Calculated properties

Al₂Ag₂Se₃Te in C2, no. 5 (ε_biax = -2% in the (001) plane) was studied in r2SCAN, where its calculated direct band gap equals 1.783 eV. AlBP2 in P3m1 (+1% uniaxial strain along [1-100]) was studied in HSE06, where its calculated direct band gap equals 2.006 eV. Ag2ZnSiO4 in Pc (+1% uniaxial strain along [001]) was studied in r2SCAN, where its calculated direct band gap equals 1.152 eV. Within HSE06, lithium oxide in P4₂/mnm, no. 136 (ε_biax = -2.4% in the (110) plane) is found to have a calculated direct band gap of 5.099 eV.